Simulation summary

r2SCAN+rVV10 run on antipolar o-Hf0.5Zr0.5O2 (Pbca) with 12.5% In cation substitution compensated by 3.12% vacancies on the O sublattice, zero external stress, random alloy modelled by one Hf14Zr14In4O62 SQS finished: mean Bader charge on In atoms = 1.99 e, mean Bader charge on Hf atoms = 2.72 e, mean Bader charge on Zr atoms = 2.69 e, mean Bader charge on O atoms = -1.35 e
r²SCAN run on In-Ga-Zn-O in the amorphous phase, cation composition In:Ga:Zn = 4:1:1 (remark: a learned potential made the glass) finished: mean Bader charge on In = 1.94 e, mean Bader charge on Ga = 1.94 e, mean Bader charge on Zn = 1.31 e, mean Bader charge on O = -1.29 e
r²SCAN run on In-W-Zn-O in the amorphous phase, cation composition In:W:Zn = 3:1:2 (remark: a learned potential made the glass; not checked against measurements) finished: mean Bader charge on In = 1.96 e, mean Bader charge on W = 3.07 e, mean Bader charge on Zn = 1.33 e, mean Bader charge on O = -1.22 e
r2SCAN+rVV10 run on tetragonal (P42/nmc) Hf0.5Zr0.5O2 with In on 3.12% of the cation sites and Ta on 3.12% of the cation sites, stress-free, one quasi-random Hf15Zr15InTaO64 cell finished: mean Bader charge on In atoms = 2.03 e, mean Bader charge on Hf atoms = 2.74 e, mean Bader charge on Zr atoms = 2.70 e, mean Bader charge on Ta atoms = 3.02 e, mean Bader charge on O atoms = -1.35 e